Simulation summary

GaSe (Fm-3m, no. 225) | GGA-PBEsol | formation energy: -0.42 eV/atom [experimental value: GaSe (phase not stated): formation enthalpy = -38 kcal/mol (298 K)]
Hf2Ge (I4/mcm), -3% biaxial strain in the (001) plane, other dimensions held | PET-OMat-S (machine-learned potential) | energy relative to the unstrained cell: 36.83 meV/atom | mean in-plane stress, positive in tension: -10.55 GPa
YIn2GaN4 (P-42m) | optB86b-vdW | electron effective mass: 0.15 m_e
PbRhCl<sub>6</sub> (R-3m, no. 166), lattice parameters set to BaRhCl<sub>6</sub> values | PBEsol+DMFT | theoretical band gap: 0.00 eV